Simulation summary

| compound | space group | case | method | remark | formation energy [eV] |
|---|---|---|---|---|---|
| Sc₄CoZnGa₂ | R3̄m | neutral Co-on-Zn antisite defect, 32-atom cell, from the pure elements | r2SCAN | - | 0.19 |
| MgCdZnO₃ | P6₃mc | neutral Zn-on-Mg antisite defect, 48-atom cell, from the pure elements | MACE-MPA-0 (machine-learned potential) | - | 2.34 |
| Li₄ZnN₂ | R3̄m | neutral interstitial O, 28-atom cell, from the pure elements | PBEsol | - | -0.83 |
| Mg9LaSc2 | C2/m | neutral Sc vacancy, 36-atom cell, from the pure elements | BEEF-vdW | doubtful: it includes the strain energy of another functional's geometry | 1.69 |
| GaAl₂BAs₄ | Pmm2 | neutral As-on-Al antisite defect, 64-atom cell, from the pure elements | PBEsol | - | 2.36 |
| YFe₄Ni₈ | C2/m | neutral interstitial O, 26-atom cell, from the pure elements | N12 | doubtful: it includes the strain energy of another functional's geometry | -1.32 |
| Ti₅InGa₂ | I4/mcm | neutral Ti-on-Ga antisite defect, 32-atom cell, from the pure elements | r2SCAN | - | 1.35 |
| NbCo₄Cu | F4̄3m | neutral Co-on-Nb antisite defect, 24-atom cell, from the pure elements | r2SCAN+rVV10 | - | 1.40 |
| ordered PbS₀.₆₂₅Se₀.₃₇₅ | Pmm2 | neutral missing Se atom (site 1 of 3), 32-atom cell, from the pure elements | r2SCAN | - | 2.48 |
| NbPdCu₄ | F4̄3m | neutral missing Nb atom, 24-atom cell, from the pure elements | rev-vdW-DF2 | doubtful: it includes the strain energy of another functional's geometry | 1.70 |
| Ga₅Al₃As₂Sb₆ | Pm | neutral Sb-on-Ga antisite defect (site 5 of 5), 32-atom cell, from the pure elements | PET-OMat-S+D3(BJ) (machine-learned potential) | - | 1.43 |
| La₄SbP₂Se | P2/m | neutral interstitial P, 32-atom cell, from the pure elements | r2SCAN+D4 | - | 1.57 |
| RuRhPt₆ | P4/mmm | neutral interstitial C, 32-atom cell, from the pure elements | TM | doubtful: it includes the strain energy of another functional's geometry | 1.50 |
| RbPbAs | P6₃mc | neutral missing Pb atom, 24-atom cell, from the pure elements | r2SCAN+rVV10 | doubtful | 2.53 |
| Sc₅Cu₂ | C2/c | neutral missing Sc atom (next to 4 Cu and 8 Sc), 28-atom cell, Sc-rich | SevenNet-0 (machine-learned potential) | - | 0.59 |
| Cd₄HgS₃Te₂ | Cm | neutral missing S atom (site 1 of 3), 30-atom cell, from the pure elements | PBEsol | - | 2.64 |
| Zr₂S₃ | P3̄1c | neutral interstitial Xe, 40-atom cell, S-rich | r2SCAN | - | 5.72 |
| Ru5Ir | P-62m | neutral Ru vacancy (next to 2 Ir and 10 Ru), 36-atom cell, Ir-rich | HSE06 | doubtful: it includes the strain energy of another functional's geometry | 2.93 |
| PtRh₂S₄ | I4₁/amd | neutral interstitial Xe, 28-atom cell, from the pure elements | PET-OMAD-S (machine-learned potential) | - | 6.82 |
| vacancy-ordered double perovskite Rb2ZrCl6 | Fm-3m | neutral Zr vacancy, 36-atom cell, from the pure elements | r2SCAN | - | 14.89 |
| Rb₂MgCdF₆ | P4/mmm | neutral missing Cd atom, 40-atom cell, from the pure elements | MACE-MPA-0 (machine-learned potential) | - | 6.40 |
| Rh₈Pd | I4/mmm | neutral missing Rh atom (next to 1 Pd and 11 Rh), 27-atom cell, Rh-rich | r2SCAN | - | 1.83 |
| Tl2CO3 | C2/m | neutral O vacancy (site 2 of 2), 36-atom cell, from the pure elements | r2SCAN | - | 4.23 |
| Ba₇Sb₄O | C2/m | neutral missing Sb atom (7-fold site), 36-atom cell, from the pure elements | LDA | doubtful: it includes the strain energy of another functional's geometry | 4.67 |